Calculated properties

[HSEsol] orthorhombic LaTaO4 (Pna2_1, No. 33): total magnetic moment per atom = 0.00 μB per atom